DFT results

r2SCAN on r2SCAN+rVV10 geometries predicts that a surface Zr atom (bonded to 6 O, and to Cl of the adsorbate; 1.2 Å below the adsorbate-free surface's top heavy atom) beside intact adsorbed TaCl5 on hydroxylated monoclinic ZrO2(-111) surface (4.5 bridging OH/nm²) (coverage 0.75 per nm²) (remark: a bond of the surface opens) has a ground-state partial charge on Zr from Bader analysis of 2.67 e and a q_Bader(Zr) with the core hole (hole charge included) of 2.70 e.